First-principles data

Calculations on an Al dopant on a Zn site (site 4 of 6) in Zn6S5Se (P3m1, No. 156) (1 of 18 replaced) with PBE yield a substitutional energy of 0.95 eV.

With PBE, we obtain for GeSnO4 (Cmmm, No. 65) a volume per atom of 11.2 A^3/atom.

With PBEsol, we obtain for a neutral vacancy on the Cd sublattice (site 2 of 2) in a sheet of Cd2AsPSe6 (calculated in a cell of 30 atoms) (remark: doubtful: the moment doesn't fit the electron count, so bands are partly filled on this k-mesh) a net magnetic moment of the simulation cell (spin only) of 0.974 μB and a maximum site-projected spin moment of 0.051 μB.

With PBE, we obtain for a Mg(0001) slab (R-3m, No. 166) (film thickness 20.8 Å) a DOS within ~0.2 eV of EF of 0.423 states/eV per atom.

With PBE, we obtain for the (110) surface of AgCuAl2 (P4mm) (4.0 Å film) (remark: doubtful) a DOS within ~0.2 eV of EF of 0.375 states/eV per atom.

With PBEsol, we obtain for a Fe5CoNi4(110) slab (P2/m, No. 10) (film thickness 4.3 Å) a surface formation energy of 2.84 J m-2.

With WC, we obtain for an Al2AsSb(11-20) slab (R3m, No. 160) (film thickness 6.3 Å) (remark: doubtful: it includes the strain energy of another functional's geometry) a surface formation energy of 0.69 J m-2.

With PBE, we obtain for a neutral vacancy on the N sublattice in TaMoN2 (P6_3/mmc, No. 194) (32-atom cell, chemical potentials of the pure elements) a defect formation enthalpy ΔHf of 2.87 eV.

With PBE, we obtain for MgAg2Al (Fm-3m, No. 225) a cell length a of 6.519 Å, a volumetric mass density of 6.401 g/cc, a mean distance to the closest neighbouring atom of 2.823 Å and a shortest interatomic distance d_min of 2.823 Å.

With LDA, we obtain for WO3 (P-421m) a cell length a of 7.564 Å and a lattice parameter c of 3.832 Å.

Calculations on a neutral Si-on-Ge antisite in zinc blende SiGe (F-43m, No. 216) (calculated in a cell of 54 atoms) with PBE yield an average outward displacement of the defect's nearest neighbors of -0.038 Å and a largest displacement magnitude among host-lattice atoms of 0.038 Å.

With PBEsol, we obtain for TlGaSeTe (Fmmm, No. 69) a calculated band-gap energy of 0.23 eV.